Formula  System  Method  Remark  Result
a free-standing (011) film of 8 cation layers cut from polar orthorhombic (Pca21) HfO2  polar axis c, with 1 × (F⁻ added on the positive face and O replaced by F on the negative face) per 37 Å² cell  r²SCAN+rVV10  not checked against measurements  mean bond length of F bound to 1 cation (at the polarization's positive face) 1.90 Å; mean Bader charge of F bound to 1 cation (at the polarization's positive face) -0.69 e; mean bond length of oxygen with 2 cation neighbours on the positively polarised face 1.97 Å; mean QTAIM charge of O with 2 nearest-neighbour cations at the polarisation's positive face -1.25 e; mean bond length of oxygen with 3 cation neighbours on the positively polarised face 2.09 Å; mean QTAIM charge of O with 3 nearest-neighbour cations at the polarisation's positive face -1.29 e
freestanding (011)-oriented ZrO2 thin film 4 cation layers thick, cut from the ferroelectric orthorhombic Pca2_1 phase  polar axis c, with 1 × (F⁻ added on the positive face and O replaced by F on the negative face) per 38 Å² cell  r²SCAN+rVV10  not checked against measurements  mean bond length of F bound to 1 cation (at the polarization's positive face) 1.91 Å; mean Bader charge of F bound to 1 cation (at the polarization's positive face) -0.69 e; mean bond length of oxygen with 2 cation neighbours on the positively polarised face 1.98 Å; mean QTAIM charge of O with 2 nearest-neighbour cations at the polarisation's positive face -1.25 e; mean bond length of oxygen with 3 cation neighbours on the positively polarised face 2.11 Å; mean QTAIM charge of O with 3 nearest-neighbour cations at the polarisation's positive face -1.29 e
a free-standing (10-10) film of 12 cation layers cut from α (corundum, R-3c) Al2O3  indexed on a 4.8 × 4.8 × 13.0 Å cell, with 3 × (O replaced by 2 F) on each face per 62 Å² cell  r²SCAN+rVV10  not checked against measurements  mean d(cation–F) for 1-coordinate F at the surface 1.66 Å; mean q_Bader of surface F bound to 1 cation -0.85 e; avg. bond length of surface F (CN = 2) 1.84 Å; average Bader charge of surface F_2c -0.87 e; avg. bond length of surface O (CN = 3) 1.82 Å; average Bader charge of surface O_3c -1.63 e
freestanding (101)-oriented Hf0.5Zr0.5O2 thin film 4 cation layers thick, cut from the ferroelectric orthorhombic Pca2_1 phase  polar axis c, Hf and Zr in alternate planes, with 1 × (F⁻ added on the positive face and O replaced by F on the negative face) per 37 Å² cell  r²SCAN+rVV10  not checked against measurements  mean bond length of F bound to 1 cation (at the polarization's negative face) 1.91 Å; mean Bader charge of F bound to 1 cation (at the polarization's negative face) -0.70 e; mean d(M–O_2c) at the P⁻ surface 1.98 Å; average net Bader charge of O with 2 cation neighbors at the P− surface -1.24 e; mean d(M–O_3c) at the P⁻ surface 2.12 Å; average net Bader charge of O with 3 cation neighbors at the P− surface -1.32 e
substrate-free TiO2 film (tetragonal rutile, P42/mnm) with (110) orientation and 4 layers of cations  2×1 cell, with 1 × (O replaced by 2 F) on each face per 38 Å² cell  r²SCAN+rVV10  not checked against measurements  mean d(cation–F) for 1-coordinate F at the surface 1.75 Å; mean q_Bader of surface F bound to 1 cation -0.58 e; avg. bond length of surface F (CN = 2) 1.98 Å; average Bader charge of surface F_2c -0.71 e; avg. bond length of surface O (CN = 2) 1.81 Å; average Bader charge of surface O_2c -0.98 e